La2YGa3N6 in C2 / WC (remark: doubtful: it includes the strain energy of another functional's geometry) / energy of mixing from LaGaN2 and YGaN2 in the P3121 structure 2.868 meV/atom